{"compound": "Ti5Nb2C6N", "space_group": "P1", "system": "neutral Ti vacancy (site 5 of 5), 28-atom cell", "method": "PBEsol", "density of states within about 0.4 eV of the Fermi level [states/eV per atom]": 0.258}